| crystal | symmetry | theory | result |
|---|---|---|---|
| Au8GaSi2 | C2/m | r²SCAN | Si 3p orbital occupancy per atom 2.9; Si 3p-band center vs. EF (occupied states) -4.67 eV |
| TlMgRuF6 | Cm | r²SCAN | F 2p orbital occupancy per atom 5.7; VBM-referenced center of mass of the occupied F 2p partial DOS -5.39 eV |
| Ba2LaReO6 | Fm-3m | r²SCAN | Re 5d orbital occupancy per atom 4.2; Re 5d-band center vs. EF (occupied states) -5.01 eV; O 2p orbital occupancy per atom 4.9; O 2p-band center vs. EF (occupied states) -4.33 eV |
| LaLuO2 | R-3m | r²SCAN | Lu 4f orbital occupancy per atom 14; Lu 4f-band center vs. EF (occupied states) -5.79 eV; O 2p orbital occupancy per atom 4.8; O 2p-band center vs. EF (occupied states) -6.32 eV |
| Zr2IrSi | P2_1/m | r²SCAN | Zr 4d orbital occupancy per atom 3.0; Zr 4d-band center vs. EF (occupied states) -2.33 eV; Ir 5d orbital occupancy per atom 7.9; Ir 5d-band center vs. EF (occupied states) -3.37 eV; Si 3p orbital occupancy per atom 3.1; Si 3p-band center vs. EF (occupied states) -3.16 eV |
| La2Rh4GeSb3 | P-4m2 | r²SCAN | Ge 4s orbital occupancy per atom 1.4; Ge 4s-band center vs. EF (occupied states) -8.84 eV; Ge 4p orbital occupancy per atom 2.7; Ge 4p-band center vs. EF (occupied states) -3.23 eV; Sb 5s orbital occupancy per atom 1.5; Sb 5s-band center vs. EF (occupied states) -10.24 eV |
| C12H12CdN12 | P-1 | r2SCAN+rVV10 | H 1s orbital occupancy per atom 0.7; VBM-referenced center of mass of the occupied H 1s partial DOS -5.52 eV |
| GdPd2Si2 | I4/mmm | r²SCAN | Gd 5d orbital occupancy per atom 2.1; Gd 5d-band center vs. EF (occupied states) -2.67 eV; Gd 4f orbital occupancy per atom 7.0; Gd 4f-band center vs. EF (occupied states) -5.32 eV; Pd 4d orbital occupancy per atom 9.3; Pd 4d-band center vs. EF (occupied states) -3.89 eV |
| Ba6AuSn2 | P2_1/c | r²SCAN | Ba 5p orbital occupancy per atom 6.0; Ba 5p-band center vs. EF (occupied states) -14.52 eV; Au 5d orbital occupancy per atom 9.8; Au 5d-band center vs. EF (occupied states) -5.01 eV; Sn 5s orbital occupancy per atom 1.8; Sn 5s-band center vs. EF (occupied states) -6.51 eV |
| BaAgVS4 | P2_1/m | r2SCAN+rVV10 | S 3p orbital occupancy per atom 4.8; VBM-referenced center of mass of the occupied S 3p partial DOS -2.47 eV |
| CaY3Ru2 | P4/mmm | r²SCAN | Y 4d orbital occupancy per atom 2.0; Y 4d-band center vs. EF (occupied states) -1.69 eV; Ru 4d orbital occupancy per atom 7.5; Ru 4d-band center vs. EF (occupied states) -1.67 eV |
| Au4InBiSb2 | I4/mmm | r²SCAN | Au 5d orbital occupancy per atom 9.6; Au 5d-band center vs. EF (occupied states) -4.72 eV; In 5s orbital occupancy per atom 1.6; In 5s-band center vs. EF (occupied states) -5.05 eV; In 5p orbital occupancy per atom 1.9; In 5p-band center vs. EF (occupied states) -3.72 eV |
| In2CrF6 | P-1 | r2SCAN+U | F 2p orbital occupancy per atom 5.6; VBM-referenced center of mass of the occupied F 2p partial DOS -5.79 eV |
| Ag2SbS3 | Immm | r²SCAN | Ag 4d orbital occupancy per atom 9.8; Ag 4d-band center vs. EF (occupied states) -3.60 eV; Sb 5s orbital occupancy per atom 1.8; Sb 5s-band center vs. EF (occupied states) -8.95 eV; Sb 5p orbital occupancy per atom 2.3; S 3p orbital occupancy per atom 4.7 |
| Na2AcAlH8 | P2/m | r²SCAN | H 1s orbital occupancy per atom 1.2; VBM-referenced center of mass of the occupied H 1s partial DOS -2.90 eV |
| CuZnGaSe3 | Cm | r²SCAN | Ga 4p orbital occupancy per atom 1.7; Se 4p orbital occupancy per atom 4.8; VBM-referenced center of mass of the occupied Se 4p partial DOS -3.86 eV |
| Nb2Co6B | Fm-3m | r²SCAN | Nb 4d orbital occupancy per atom 4.2; Nb 4d-band center vs. EF (occupied states) -3.34 eV; Co 3d orbital occupancy per atom 7.9; Co 3d-band center vs. EF (occupied states) -2.32 eV; B 2p orbital occupancy per atom 2.8; B 2p-band center vs. EF (occupied states) -5.00 eV |
| Cr4ZnGaN2 | P-6m2 | r²SCAN | Cr 3d orbital occupancy per atom 4.8; Cr 3d-band center vs. EF (occupied states) -2.67 eV; Zn 3d orbital occupancy per atom 10; Zn 3d-band center vs. EF (occupied states) -7.14 eV; Ga 4s orbital occupancy per atom 1.1; Ga 4s-band center vs. EF (occupied states) -7.11 eV |
| SrRhZnSn2 | P4/nmm | r²SCAN | Sn 5p orbital occupancy per atom 3.2; Sn 5p-band center vs. EF (occupied states) -2.67 eV |
| Sr3C3Te | P-6m2 | r²SCAN | C 2p orbital occupancy per atom 3.5; VBM-referenced center of mass of the occupied C 2p partial DOS -3.45 eV; Te 5s orbital occupancy per atom 1.8; VBM-referenced center of mass of the occupied Te 5s partial DOS -10.23 eV; Te 5p orbital occupancy per atom 5.4; VBM-referenced center of mass of the occupied Te 5p partial DOS -1.80 eV |
| YbPdPb | P-62m | r²SCAN | Yb 5d orbital occupancy per atom 1.7; Yb 5d-band center vs. EF (occupied states) -3.41 eV; Yb 4f orbital occupancy per atom 13.7; Yb 4f-band center vs. EF (occupied states) -0.28 eV; Pd 4d orbital occupancy per atom 9.3; Pd 4d-band center vs. EF (occupied states) -3.16 eV |
| Sr2PdGe2 | C2/m | r²SCAN | Pd 4d orbital occupancy per atom 9.5; Pd 4d-band center vs. EF (occupied states) -2.98 eV; Ge 4s orbital occupancy per atom 1.6; Ge 4s-band center vs. EF (occupied states) -8.19 eV; Ge 4p orbital occupancy per atom 3.4; Ge 4p-band center vs. EF (occupied states) -2.00 eV |
| RbCN3O6 | P2_1/c | r²SCAN | Rb 4p orbital occupancy per atom 6.0; VBM-referenced center of mass of the occupied Rb 4p partial DOS -8.47 eV; C 2p orbital occupancy per atom 1.9; VBM-referenced center of mass of the occupied C 2p partial DOS -2.61 eV; N 2p orbital occupancy per atom 1.8; VBM-referenced center of mass of the occupied N 2p partial DOS -7.52 eV |
| CrFe4Co10Ge5 | R-3m | r²SCAN | Ge 4s orbital occupancy per atom 1.4; Ge 4s-band center vs. EF (occupied states) -10.41 eV; Ge 4p orbital occupancy per atom 3.3; Ge 4p-band center vs. EF (occupied states) -4.98 eV |
| Sr2GaNbO6 | Fm-3m | r²SCAN | Ga 4s orbital occupancy per atom 0.5; VBM-referenced center of mass of the occupied Ga 4s partial DOS -6.21 eV; Ga 4p orbital occupancy per atom 0.7; VBM-referenced center of mass of the occupied Ga 4p partial DOS -3.99 eV; Nb 4d orbital occupancy per atom 2.6; VBM-referenced center of mass of the occupied Nb 4d partial DOS -3.71 eV |
| C12H13Fe2NO6S2 | P-1 | r2SCAN+rVV10 | N 2p orbital occupancy per atom 3.5; VBM-referenced center of mass of the occupied N 2p partial DOS -4.12 eV; H 1s orbital occupancy per atom 0.7; VBM-referenced center of mass of the occupied H 1s partial DOS -4.91 eV; Fe 3d orbital occupancy per atom 6.9; VBM-referenced center of mass of the occupied Fe 3d partial DOS -1.98 eV |
| Ba2Sr3Al5Sn | P-6m2 | r²SCAN | Sn 5p orbital occupancy per atom 4.2; Sn 5p-band center vs. EF (occupied states) -1.12 eV |
| SrIn4Sn4 | P4_2/nmc | r²SCAN | In 5s orbital occupancy per atom 1.2; In 5s-band center vs. EF (occupied states) -5.39 eV; In 5p orbital occupancy per atom 2.0; In 5p-band center vs. EF (occupied states) -3.54 eV; Sn 5s orbital occupancy per atom 1.6; Sn 5s-band center vs. EF (occupied states) -6.37 eV |
| C8H2Cu2N12O | C2/c | r2SCAN+rVV10 | Cu 3d orbital occupancy per atom 9.2; VBM-referenced center of mass of the occupied Cu 3d partial DOS -2.62 eV; C 2p orbital occupancy per atom 1.8; VBM-referenced center of mass of the occupied C 2p partial DOS -4.82 eV; O 2p orbital occupancy per atom 5.0; VBM-referenced center of mass of the occupied O 2p partial DOS -4.95 eV |
| Ba6Y2Fe4O15 | P2/c | r2SCAN+U | Ba 5p orbital occupancy per atom 5.9; VBM-referenced center of mass of the occupied Ba 5p partial DOS -11.14 eV; Y 4d orbital occupancy per atom 1.3; VBM-referenced center of mass of the occupied Y 4d partial DOS -2.67 eV; Fe 3d orbital occupancy per atom 5.8; VBM-referenced center of mass of the occupied Fe 3d partial DOS -4.90 eV |
| Mg6Cu2Ag | Immm | r²SCAN | Cu 3d orbital occupancy per atom 9.9; Cu 3d-band center vs. EF (occupied states) -3.35 eV; Ag 4d orbital occupancy per atom 9.9; Ag 4d-band center vs. EF (occupied states) -5.41 eV |
| LiCoAs | P4/nmm | r²SCAN | Co 3d orbital occupancy per atom 8.0; Co 3d-band center vs. EF (occupied states) -2.19 eV; As 4s orbital occupancy per atom 1.7; As 4s-band center vs. EF (occupied states) -11.94 eV; As 4p orbital occupancy per atom 4.0; As 4p-band center vs. EF (occupied states) -4.08 eV |